crystal & case & theory & remark & E$_b$ relative to 2 free H atoms (positive if bound), at fixed charge q = +2 [eV] & binding energy of 2 H relative to free atoms (positive = bound), with the Fermi level at the conduction band minimum of amorphous In$_3$GaZn$_2$O$_8$ [eV] \\
\hline
O vacancy with 2 added H atoms near the amorphous Al$_2$O$_3$/amorphous In$_3$GaZn$_2$O$_8$ interface & depth in a-In$_3$GaZn$_2$O$_8$ = 2.6 Å, relative to interface 1 & r²SCAN & one site in one model; the defect moves or rebonds away from this site; a lower structure may be missing; the passivant doesn't stay bonded at the defect; includes a wider rearrangement of the stack; not checked against measurements & 6.05 & 6.05 \\